SevenNet-l3i5 (machine-learned potential) gives Ta5Nb5C2N3 (P3m1, No. 156) an elastic stiffness coefficient c44 of 82.81 GPa and a ν_H of 0.341.
MACE-MPA-0 (machine-learned potential) predicts that Au5CuSn6 (P-31m, No. 162) has an elastic stiffness coefficient c44 of 18.02 GPa, a ν_H of 0.397, an isotropic aggregate V_P of 3.009 km s⁻¹, a polycrystalline transverse sound velocity of 1.245 km s⁻¹ and a Debye temperature from elastic wave velocities of 147.1 K.